Computed values

DFT-PBEsol gives thoreaulite (Ta2SnO6) (under 10 GPa pressure) (remark: doubtful) an average electron effective mass of 1.61 m0.
DFT-PBEsol gives CuInSi2O6 in R3, no. 146 ((0001) in-plane biaxial strain of +0.5%) (remark: doubtful: the gap is so narrow that the bands may be inverted) an average electron effective mass of 0.36 m0.
rVV10 predicts that C4Cl3CoO4Si in R3, no. 146 (uniaxial strain ε = +0.75% along [11-20]) has an average electron effective mass of 3.55 m0.
DFT-r2SCAN gives Zn2P2O7 in P21/c an average electron effective mass of 0.43 m0.
DFT-r2SCAN gives SrInGaO4 in Imma, no. 74 (same cell size and shape as BaInGaO4) an average electron effective mass of 0.28 m0.
DFT-HSE06 gives CsNa5As2 in Immm, no. 71 an average electron effective mass of 0.12 m0.
r2SCAN+D3(BJ) predicts that C7H4Cl2O in P21 (-1.5% biaxial strain in the (001) plane) has an average electron effective mass of 2.97 m0.
DFT-PBEsol predicts that CsMg3ZnBiAs2 in Pmm2, no. 25 has an average electron effective mass of 0.33 m0.
DFT-PBEsol gives Mg7S2Te5 in R3m an average electron effective mass of 0.24 m0.
DFT-r2SCAN predicts that PbCdS2 in P3m1, no. 156 has an average electron effective mass of 0.42 m0.
DFT-PBEsol gives Ruddlesden-Popper Sr2TiO4 in I4/mmm (+1.5% biaxial strain in the (001) plane) (remark: doubtful) an average electron effective mass of 0.61 m0.
PBEsol+D3(BJ) gives BaSr3O3 in Imm2, no. 44 (remark: doubtful) an average electron effective mass of 0.25 m0.